## F-43m ZnTe(111)A on P-3m1 CaMg2As2(0001), fit 3
r2SCAN+rVV10 with HSE06 band edges results
valence-band offset (ZnTe minus CaMg2As2): -0.162 eV
conduction-band offset (ZnTe minus CaMg2As2): 0.0292 eV

## cubic NaCl (100)/rhombohedral RbErS2 (10-11) junction
r2SCAN+rVV10 with HSE06 band edges results
remark: 4f levels left out
valence-band offset (NaCl minus RbErS2): -2.26 eV
conduction-band offset (NaCl minus RbErS2): 1.26 eV

## fcc Au (100)/cubic CuI (100), coincidence cell 2
r2SCAN+rVV10 results
minimum interfacial distance: 2.61 Å
interfacial dipole: 0.0288 eV

## DyNi2Si2 [I4/mmm], partner: Cu(001)
r2SCAN+rVV10 results
work of adhesion to Cu(001) (r2SCAN+rVV10): 3.28 J/m²
r2SCAN+rVV10 wetting ratio with Cu(001): 0.80
Cu(001) interface energy σ_int from r2SCAN+rVV10: 0.85 J/m²

## ScSi on BeTe(001)
r2SCAN with HSE06 band edges results
remark: this method failed a lab check: a barrier's change between two contacts on one III–V crystal; this method failed a lab check: a barrier's change between two nitrides or other such compounds on Si or Ge
electron injection barrier: 1.37 eV
hole injection barrier: 1.04 eV

## tetragonal TiAl3 (101)/TiSi2 (010) (Cmcm)
r2SCAN+rVV10 results
work of separation W_sep: 3.32 J/m²
minimum interfacial distance: 2.41 Å
ΔΦ (TiAl3 relative to TiSi2): 0.547 eV

## Pm-3m ScPt(110) on Fddd InOF(011)
r2SCAN+rVV10 results
minimum interfacial distance: 1.95 Å
interfacial dipole: -0.850 eV

## AlN/GaN on GaN(0001)
HSE06+SOC results
remark: this method failed a lab check: barrier for holes
valence-band offset (AlN minus GaN): -0.487 eV
experiment: the interface of AlN with GaN (wurtzite): valence band offset = 0.6 eV (in size, nanostructure, nonpolar side facets of nanorod heterostructure, polarisation-free, cross-sectional scanning photoelectron microscopy)